Crystal  Space group  Theory  Remark  net magnetic moment μ [μ_B/atom]
KLiMgTe2  #14  DFT (r2SCAN)  -  0.0
BiNiO3  #161  r2SCAN+U  -  0.2
Y4Bi3As  #129  DFT (r2SCAN)  -  0.0
smithsonite (ZnCO3)  #167  hybrid DFT (HSE06)  -  0.0
Tc9Al8Ge10  #8  DFT (r2SCAN)  -  0.0
CaSc8In22TcS48  #146  DFT (r2SCAN)  the magnetic order is undecided  0.0
NaInO2  #166  DFT (r2SCAN)  -  0.0
BaSrSiO4  #62  DFT (r2SCAN)  -  0.0
MoIn16Al16Sb31  Cmm2  r2SCAN+rVV10  -  0.0
YHF2  #11  hybrid DFT (HSE06)  -  0.0
Er2RhSi2B  Fddd  r2SCAN+rVV10  4f moments left out  0.0
La2Bi4Al3Ir3O18  P-3  DFT (r2SCAN)  -  0.0
Lu3ScCr6O24  C2  DFT (r2SCAN)  -  0.0
Cs3AlO3  C2/m  DFT (r2SCAN)  -  0.0
Ca6Zr7Tc(BO3)14  R-3  DFT (r2SCAN)  the magnetic order is undecided  0.0
Li2Pd2In  #166  r2SCAN+rVV10  -  0.0
CaMn2GaSiTe6  #159  DFT (r2SCAN)  -  0.8
AlSi2Te  #164  r2SCAN+D4  -  0.0
Sr4ThB10C10  #83  DFT-PBEsol  -  0.0
NdMg2P2  #164  DFT (r2SCAN)  4f moments left out  0.0
KMgBi  P4/nmm  r2SCAN+rVV10  -  0.0
Au4Ti11N8  #166  DFT (r2SCAN)  -  0.0
Rb3Sc2AlF12  #2  DFT (r2SCAN)  -  0.0
ErTi31C31H  #12  DFT (r2SCAN)  4f moments left out  0.0